Task: estimate the DFT (r2SCAN) result for In4NP3 in #160 (biaxially strained by +3% in the (0001) plane, cell otherwise fixed).
Answer: strain energy 21.24 meV atom⁻¹ and average of the two in-plane principal stresses (tension taken as positive) 4.600 GPa

Q: What does DFT (r2SCAN) give for Ta3Ir5 in #38 (under an applied pressure of 6 GPa)?
A: The density of electronic states g(E) within roughly 0.2 eV on either side of the Fermi level is 0.500 states/eV per atom.

Task: estimate the r²SCAN+rVV10 result for HfNbRu2N4 in #156.
Answer: formation enthalpy -0.51 eV per atom

Q: What does r²SCAN+rVV10 give for B3As2Sb in #44?
A: The computed smallest direct gap is 1.535 eV.

Task: estimate the DFT (r2SCAN) result for ordered SrS0.75Se0.25 in #221.
Answer: formation enthalpy -2.45 eV per atom

Q: What does hybrid DFT (HSE06) give for Ir2Ni in #164 (uniaxial strain ∥ [11-20]: -2%)?
A: The average volume per atom is 13.3 Å^3/atom.

Task: estimate the DFT (PBEsol) result for Mg3Hf2 in R-3m.
Answer: formation enthalpy 0.04 eV per atom

Q: What does PET-MAD-S 1.6 (machine-learned potential) give for InAsSSe3 in #1?
A: The average volume per atom is 29.1 Å^3/atom.

Q: What does hybrid DFT (HSE06) give for TiNbVN3 in #8?
A: The density of electronic states g(E) within roughly 0.2 eV on either side of the Fermi level is 0.463 states/eV per atom.

Q: What does rVV10 give for C3H12GaN in #160?
A: The formation enthalpy is -0.13 eV per atom.

Task: estimate the DFT (r2SCAN) result for CsInH4 in #216.
Answer: lowest optical-branch frequency at the BZ center (negative for an imaginary mode) -77.21 cm-1, orientationally averaged electronic relative permittivity εr,∞ 2.586, n∞ (orientational average) 1.608 and signed birefringence (nε − nω) 0.000

Q: What does hybrid DFT (HSE06) give for HfZrGe2O8 in #82?
A: The computed smallest direct gap is 6.080 eV.

Q: What does DFT (PBEsol) give for MgS (magnesium sulphide) in #119 (cell parameters taken from MnS)?
A: The highest Γ-point phonon frequency of the simulation cell is 442.1 cm-1.

Task: estimate the DFT-LDA result for Ta3Mo3Al2C4 in P-3m1.
Answer: density of electronic states g(E) within roughly 0.4 eV on either side of the Fermi level 0.474 states/eV per atom

Task: estimate the r²SCAN+D3(BJ) result for Cu2VTeS3 in #8.
Answer: formation enthalpy -0.53 eV per atom

Q: What does HSE06+BSE give for Ca2HgO3 in #166?
A: The exciton binding energy (lowest direct state) is 1.146 eV, the spectral position of the lowest-energy bright exciton is 3.196 eV and the RI at 589 nm (incl. excitons) is 2.122.

Task: estimate the rSCAN result for Cd2HgZnTe4 in Pm (remark: doubtful: it includes the strain energy of another functional's geometry).
Answer: alloy formation enthalpy from the Amm2 parent compounds Cd3ZnTe4 and Hg3ZnTe4 0.519 meV atom⁻¹

Task: estimate the DFT (PBEsol) result for RbBaSb in #216 (remark: doubtful).
Answer: static dielectric constant ε0 9.9

Task: estimate the DFT (r2SCAN) result for CrRh2 in Immm (on the lattice of MoRh2) (remark: doubtful).
Answer: net magnetic moment μ 0.65 μB/atom

Q: What does DFT (PBEsol) give for In2Al2N3Sb in #5 (remark: without LO-TO splitting)?
A: The highest optical phonon frequency at Γ is 657 cm-1.

Q: What does DD-RSH-CAM give for Cs2ZrBr5I in #107 (biaxial ε∥ = +0.8%, (100) plane)?
A: The computed smallest direct gap is 4.776 eV.

Q: What does hybrid DFT (HSE06) give for half-Heusler TiPtGe in F-43m (+2% uniaxial strain along [001], other dimensions held)?
A: The mean NN distance is 2.586 Å, the shortest center-to-vertex distance in the Pt coordination polyhedron is 2.586 Å and the largest Pt–ligand distance in the first coordination shell is 2.586 Å.

Task: estimate the vdW-DF2 result for LiAgAlGaS4 in #82.
Answer: longitudinal sound speed in the polycrystalline material 4.944 km s⁻¹, speed of sound (shear waves, polycrystal) 2.604 km s⁻¹ and elastic Debye temperature θD 308.9 K

Q: What does DFT (PBEsol) give for Cu3AlGa2S6 in #12?
A: The computed Eg is 0.65 eV.

Q: What does DFT (r2SCAN) give for NaRuF6 in #148 (biaxially strained by +1% in the (0001) plane, cell otherwise fixed)?
A: The maximum atom-resolved spin moment is 1.842 μ_B, the strain energy is 0.159 meV atom⁻¹ and the average of the two in-plane principal stresses (tension taken as positive) is 0.168 GPa.

Task: estimate the hybrid DFT (HSE06) result for Ag8CuNi in #65 (biaxial ε∥ = +1.5%, (001) plane).
Answer: computed Eg 0.00 eV

Q: What does evGW@r²SCAN give for ScSeF in #12?
A: The computed Eg is 4.01 eV.

Task: estimate the DFT (PBEsol) result for MoN2 (molybdenum dinitride) in #187 (biaxially strained by -3% in the (0001) plane, cell otherwise fixed).
Answer: computed smallest direct gap 1.313 eV

Q: What does DFT (PBEsol) give for MgSb2 in #33?
A: The formation enthalpy is -0.09 eV per atom.

Q: What does optB88-vdW give for GeSn4SeTe4 in #107?
A: The computed smallest direct gap is 0.524 eV.

Q: What does DFT (PBEsol) give for CsRbLiSb in #11?
A: The computed smallest direct gap is 1.019 eV.

Task: estimate the optB88-vdW result for AgYS2 in #141.
Answer: formation enthalpy -1.55 eV per atom